According to DFT (r2SCAN), a Cu substitutional on Pd in Fe₃PtPdNi₃ in P4mm (1 in 4) has a substitutional energy of 0.54 eV.
According to r2SCAN+D4, a B substitutional on Zn (site 2 of 2) in CdHg₃Zn₂S₆ in P3m1 (1 in 6) (remark: doubtful) has a substitutional energy of 3.27 eV.
At the r2SCAN+D3(BJ)-ATM level, a N substitutional on O in AgZn₂AlO₄ in I4̄2m (1 in 20) shows a substitutional energy of 4.29 eV.
At the DFT-PBEsol level, a Pd substitutional on Au in Hf₄Pt₃Au in Pm (1 in 4) shows a substitutional energy of -0.35 eV.
At the WC level, an In substitutional on Cd in Cu₂CdO₄ in I4₁/a (1 in 4) (remark: doubtful: it includes the strain energy of another functional's geometry) shows a substitutional energy of -1.70 eV.
According to PBEsol+D3(BJ), Br substituting for Cl in LuH2O2Cl in Pnma (1 in 8) (remark: doubtful: it includes the strain energy of another functional's geometry) has a substitutional energy of 0.49 eV.
At the PET-OMAD-S (machine-learned potential) level, Nb substituting for Hf in HfZr3WC5 in R3m (1 in 4) (remark: doubtful: the cells may differ in a second way, such as a distortion that only some of them made, so their differences needn't come from the stated change) shows a substitutional energy of 0.65 eV.
At the DFT (r2SCAN) level, a Mg substitutional on Zn (next to 4 Nb and 8 Zn) in ZrNbZn₆ in P4/mmm (1 in 24) shows a substitutional energy of 0.43 eV.
According to PET-MAD-S 1.6 (machine-learned potential), a Sb substitutional on Ge (site 2 of 2) in Pd₂Ge in P31m (1 in 9) has a substitutional energy of 0.22 eV.
According to DFT-PBEsol, a Fe substitutional on Pt in Ir₃Pt in P4/mmm (1 in 8) has a substitutional energy of -0.39 eV.
According to DFT (LDA), an I substitutional on Te in tetragonal InTe (1 in 16) (remark: doubtful: it includes the strain energy of another functional's geometry) has a substitutional energy of -0.13 eV.
According to DFT-PBEsol, a Cl substitutional on S in Ta₁₄AuS₂ in R3̄ (1 in 4) has a substitutional energy of 2.40 eV.
According to DFT-PBEsol, a F substitutional on O in BNbO₄ in F4̄3m (1 in 16) has a substitutional energy of 1.63 eV.
According to DFT (r2SCAN), an As substitutional on Te (site 2 of 2) in NbWSe₃Te in P3m1 (1 in 6) (remark: doubtful: it includes the strain energy of another functional's geometry) has a substitutional energy of 0.71 eV.
According to rev-vdW-DF2, a Ga substitutional on Au in Au₃Cu₂Zn₃ in P6̄2m (1 in 9) (remark: doubtful: it includes the strain energy of another functional's geometry) has a substitutional energy of 0.31 eV.
At the vdW-DF2 level, a Nb substitutional on Ge (6-fold site) in titanite-type CaGe₂O₅ in C2/c (1 in 8) (remark: doubtful: it includes the strain energy of another functional's geometry) shows a substitutional energy of -4.23 eV.